According to r2SCAN, C15 TaV2 [Fd-3m] has an E_form of -0.1 eV/atom.

According to r²SCAN+rVV10, zinc nitrate [R3, #146] has an E_form of -0.6 eV/atom. As measured, Zn(NO3)2 (Pa-3) has a formation enthalpy of -483.7 kJ/mol, or -0.557 eV/atom (298 K).

At the r²SCAN+rVV10 with independent particles and HSE06's gap, at 589 nm level, AgWO3(OH)·H2O [P21, #4] (gap: HSE06, wavelength: 589, thickness: 500) shows a refractive index at 589 nm (for photon energies below the direct gap) of 2.14 and a birefringence at 589 nm (if below the direct band gap) of 0.129.

At the r²SCAN+rVV10 level, zinc chloride [R-3m, #166] shows an E_form of -1.4 eV/atom. In experiments on ZnCl2 (tetragonal), the formation enthalpy is -415.1 kJ/mol (298 K).